| crystal | space group | system | method | remark | result | observed |
|---|---|---|---|---|---|---|
| 15R-SiC | - | - | GGA-PBEsol | - | hole effective mass (harmonic mean over directions) 0.616 m_0 | SiC (α, hexagonal, P63mc): hole mass 1 m_e |
| AlBN2 | P-4m2, #115 | -2.4% biaxial strain in the (001) plane | r²SCAN | - | hole effective mass (harmonic mean over directions) 0.837 m_0; E_strain 16.33 meV/atom; average in-plane stress (σ_xx + σ_yy)/2 (tensile > 0) -13.62 GPa | - |
| ordered GeTe0.5Se0.5 | - | 2D slab, -1% uniaxial strain along a shortest lattice vector | RPBE | - | hole effective mass (harmonic mean over directions) 0.188 m_0 | - |
| SnPbSSe | Pm, #6 | - | rev-vdW-DF2 | doubtful: the k-points may have missed a band edge, or a crossing of bands | hole effective mass (harmonic mean over directions) 0.381 m_0 | - |
| WMo2S6 | P3m1 | +2% uniaxial strain along [11-20], other dimensions held | GGA-PBEsol | - | hole effective mass (harmonic mean over directions) 0.630 m_0 | - |
| CsInTi2O6 | I-42m | at 4 GPa | GLLB-SC | doubtful | hole effective mass (harmonic mean over directions) 1.723 m_0 | - |
| Mg4Al6O12S | I-43m, #217 | on the lattice of Cd4Al6O12S | r²SCAN | doubtful | hole effective mass (harmonic mean over directions) 8.117 m_0 | - |
| ordered Zr0.25Ti0.75O2 | C222, #21 | - | WC | doubtful | hole effective mass (harmonic mean over directions) 2.573 m_0 | - |
| HfSi2N4 | P2_1/m, #11 | - | GFN1-xTB (tight binding) | doubtful | hole effective mass (harmonic mean over directions) 2.131 m_0 | - |
| M'-LuTaO4 | - | +3% biaxial strain in the (001) plane | GGA-PBEsol | - | hole effective mass (harmonic mean over directions) 2.178 m_0; E_strain 13.61 meV/atom; average in-plane stress (σ_xx + σ_yy)/2 (tensile > 0) 5.744 GPa | - |
| Sc2In2AlN5 | Imm2 | +6.75% shear strain between [100] and [010] | GGA-PBE | - | hole effective mass (harmonic mean over directions) 0.447 m_0; E_strain 23.88 meV/atom; shear component of the stress tensor 9.750 GPa | - |
| PHF2 | P2_12_12_1, #19 | - | r²SCAN+D3(BJ) | - | hole effective mass (harmonic mean over directions) 1.161 m_0 | - |
| YScAl4N6 | Cm, #8 | -1.5% biaxial strain in the (001) plane | GGA-PBE | - | hole effective mass (harmonic mean over directions) 0.493 m_0; E_strain 3.117 meV/atom; average in-plane stress (σ_xx + σ_yy)/2 (tensile > 0) -3.561 GPa | - |
| PbSi9 | I-4 | +1.8% shear strain between [110] and [001] | GFN1-xTB (tight binding) | doubtful: the gap is so narrow that the bands may be inverted | hole effective mass (harmonic mean over directions) 0.297 m_0 | - |
| MgZnNBr | R3m | - | PBE+D3(BJ) | - | hole effective mass (harmonic mean over directions) 0.664 m_0 | - |
| cubic perovskite YAlO3 | - | - | RPBE | - | hole effective mass (harmonic mean over directions) 0.762 m_0 | - |